First-principles data

- Hf$_3$Nb$_5$Ru$_4$ (space group I4/mmm): MACE-MPA-0 (machine-learned potential) bulk elastic modulus 212 GPa